Computed values

Compound & Space group & Case & Theory & Ideal strength in tension [GPa] & ε at σ_max in tension [%] \\
\hline
N6Ta5 & P63/mcm, #193 & along: 1 0 0 & r2SCAN meta-GGA & 44.5 & 16 \\
NPa & Fm-3m, #225 & along: 1 0 0 & DFT (PBEsol) & 30.2 & 14 \\